First-principles data

According to r2SCAN, the (001) surface of NaAl(CN2)2 (Pbcn) has a surface formation energy of 0.52 J/m². At the r2SCAN level, Cu2CdGeSeS3 (Cm, no. 8) shows a shear modulus of 28 GPa and an elastic modulus of 75 GPa. At the Meep, on r2SCAN with the gap of HSE06 level, Sn3WO6 (C2/m, no. 12) shows an extinction ratio of the wire-grid polarizer at 193 nm of 41.2 dB and a wire-grid pass-axis transmission (193 nm) of 27 %. According to r2SCAN, Bi4Au2O9 (P-421c, no. 114) has a shear modulus of 28 GPa and an elastic modulus of 73 GPa. According to r2SCAN+rVV10, KHf2SbS6 (C2/m, no. 12) has a ρ_calc of 4.26 g cm⁻³, a signed distance to the hull of all other phases (positive above) of 2 meV atom⁻¹ and a cohesive energy (E_coh) of 4.99 eV per atom. According to r2SCAN, YZnSi (P-6m2, no. 187) has a shear modulus of 72 GPa and an elastic modulus of 171 GPa. At the r2SCAN+rVV10 level, the (223) Cs2HgSiTe4 surface (C2/c, no. 15) (remark: perhaps lowered by a distortion) shows a surface formation energy of 0.27 J/m². According to phonons alone in r2SCAN, at 300 K, Be12BC5 (P4/mmm, no. 123) has a r2SCAN electron mean free path at room temperature, including any spin-orbit correction of 11.4 nm and a ρph(300 K) of 35.04 μΩ-cm.